Simulation summary

rev-vdW-DF2 gives Ti2OTeCl2 (Pmm2) a near-Fermi-level density of states (DOS, window half-width ≈ 0.2 eV) of 0.575 states/eV per atom. revPBE predicts that a freestanding sheet of SnAsSe has an electron affinity of 4.0 eV.